wurtzite GaN in P63mc, Fe on Ga's site next to S on N's site, charge +1, spin 5/2, about C3v symmetry, nucleus: Ga with 4 N at 1.94 to 1.98 Å, 4.77 Å from the atom with the most spin by DD-PBE0 on HSE06 geometries → ⁶⁹Ga quadrupole coupling constant 8.40 MHz, N↑ − N↓ in the atom's Voronoi cell 0.005 electrons